{"formula": "a-InGaZnO₄ (low density, 5.24 g/cc)", "case": "Zn atom (bonded to 4 O; to 5 O without the defect; 2.26 Å from the defect) at an O vacancy (charge +2; the missing O was bonded to 2 In and 2 Zn; nearest metals Zn at 2.3 Å, Zn at 3.1 Å, In at 3.1 Å and In at 3.2 Å)", "xc": "HSE06 on r2SCAN geometries", "remark": "such values missed their lab check; a learned potential made the glass", "nuclear quadrupole coupling constant C_Q of ⁶⁷Zn [MHz]": 29.6}
{"formula": "amorphous In-Zn oxide (In:Zn = 1:3)", "case": "Zn atom (bonded to 3 O; to 4 O without the defect; 3.52 Å from the defect) at an O vacancy holding one H (charge -1; as H on metal; the missing O was bonded to 1 In and 3 Zn; nearest metals Zn at 1.9 Å, Zn at 2.0 Å, Zn at 2.1 Å, In at 2.1 Å and Zn at 3.0 Å)", "xc": "LAK on r2SCAN geometries", "remark": "such values missed their lab check; a learned potential made the glass; it may ionize in a larger cell; metals trap two of the electrons, and in HSE06 such forms are almost never as stable as charge +1", "nuclear quadrupole coupling constant C_Q of ⁶⁷Zn [MHz]": -20.8}